Calculations on In2O(AsO4) [P-1] with r2SCAN yield an average Bader charge of In of 1.73 e, an average Bader charge of As of 2.83 e and an average Bader charge of O of -1.26 e.

With r2SCAN, we obtain for TlCaGaO4 [Cmcm] a m_e* along c of 0.20 m0, a m_e* along b of 0.31 m0 and an electron effective mass along the a axis of 0.41 m0.

With r2SCAN, we obtain for BaSrMg2 [Fm-3m] a shear modulus of elasticity of 11.6 GPa, an elastic modulus (E) of 28.8 GPa, a Poisson's ratio of 0.24, a density ρ of 2.88 g/cm3, an inverse volume compressibility of 18.6 GPa and an elastic anisotropy index Aᵁ of 1.7.

Calculations on LaPdPb [P-62m] with r2SCAN yield a lanthanum 5d occupation number per atom of 2.1, a band center ε_5d − E_F of occupied La states of -2.33 eV, a lanthanum 4f occupation number per atom of 0.2, a band center ε_4f − E_F of occupied La states of -1.88 eV, a palladium 4d occupation number per atom of 9.3 and a band center ε_4d − E_F of occupied Pd states of -3.36 eV.

With r2SCAN, we obtain for Sc5CoPt4 [P4/mmm] a cell volume per atom of 17.3 Å³/atom.

Calculations on CsTlFe2Cl6 [C2/c] with r²SCAN+U+rVV10 yield an unsigned on-site spin magnetic moment (Fe, w/ SOC) of 3.47 μB.

Calculations on Tl3NpSb2Te6 [C2/m] with r²SCAN+rVV10 shifted to the HSE06 gap yield a refractive index at 589 nm for light polarized at 11° to a of 5.63, a n (λ = 589 nm, E at 17° to b) of 5.99 and a principal index of refraction at λ = 589 nm with vibration direction 20° from c of 6.06.

With r²SCAN+rVV10, we obtain for Cs2Pb2PaS6 [C2/m] an average Bader charge of Cs of 0.82 e, an average Bader charge of Pb of 1.11 e, an average Bader charge of Pa of 2.34 e and an average Bader charge of S of -1.03 e.